Calculated properties

[r2SCAN+rVV10] H/Si(100)-(2×1) (1 ML, one H per dimer atom), Ni atom (in C10H10Ni; bonded to 8 C) of reacted NiCp2 (inserted into a surface Si-Si bond), coverage 0.85 × 10¹⁴ cm⁻² (remark: other products may be lower): min. Ni-C bond distance = 1.89 angstrom, longest Ni–C bond length = 2.14 angstrom, Δz above the uppermost heavy atom of the adsorbate-free surface = 4.2 angstrom